Crystal, Space group, Case, Functional, Remark, Result
Zr2BC, R-3m, "(10-10) surface plane, 3.9 Å film", WC, doubtful: it includes the strain energy of another functional's geometry, surface energy 2.75 J/m²
CoCu, R-3m, "(11-20) surface plane, 6.2 Å film", PBE+rVV10L, -, DOS within ~0.2 eV of EF 1.048 states/eV per atom; spin polarisation of the electronic states near the Fermi level -64.73 %; maximum site-projected spin moment 1.852 Bohr magnetons
BiSbSTe2, -, nanosheet, DFT-LDA, -, calculated widest band gap in the vicinity of the Fermi level 0.749 eV; calculated E_gap (HOMO-LUMO) 0.749 eV
KNaNiF6, F-43m, -, GGA-PBE, -, cell volume per atom 14.4 Å3/atom